{"compound": "CuAgGeSeTe2", "space_group": "P21", "method": "LDA", "remark": "doubtful: it includes the strain energy of another functional's geometry", "mixing enthalpy with respect to Cmc21 Ag2GeSeTe2 and Cmc21 Cu2GeSeTe2 [meV/atom]": -13.83}